Computed values

crystal; symmetry; system; method; remark; highest optical phonon frequency at Γ [cm^-1]
orthorhombic SrCaAu₂Zn; Imm2, #44; -; r2SCAN; without LO-TO splitting; 163
rhombohedral BaMg₂As₂O₈; R3̄, #148; at a pressure of 4.5 GPa; r2SCAN+D4; without LO-TO splitting; 925
tetragonal Sc₃VRu₄; P4/mmm, #123; -; HSE06; without LO-TO splitting; 360
Mg4ZnS4Se; R3m; -; PBEsol; without LO-TO splitting; 396
cubic KTlGeCl₆; F4̄3m, #216; -; PET-OMat-S (machine-learned potential); without LO-TO splitting; 292
orthorhombic Sc₃SeTe₂; Immm, #71; -; LDA; without LO-TO splitting; 285
cubic ScAu₅; F4̄3m, #216; -; HSE06; without LO-TO splitting; 244
RbLaSTe; R3m; -; PBEsol; without LO-TO splitting; 200